bare (110)-oriented tungsten surface, surface W atom (bonded to H and 10 W, and to Si of the adsorbate; 0.1 Å above the adsorbate-free surface's top heavy atom; one of 2 alike) beside the adsorbed product of the step SiH2Cl2 → SiH2Cl* + Cl*, adsorption density 0.88 nm⁻² by r2SCAN+rVV10 (remark: the product may have lower forms) => W-H bond distance 1.81 Å, smallest bond length d(W–W) 2.71 Å, max. W-W bond distance 3.24 Å, W–Si bond length to the adsorbate 2.47 Å